Calculated properties

GeAs3Se6 (R3) by a search for other structures (rev-vdW-DF2, from learned potentials' guesses) → relative energy of the lowest competing CSP structure (this crystal = 0) -26 meV/atom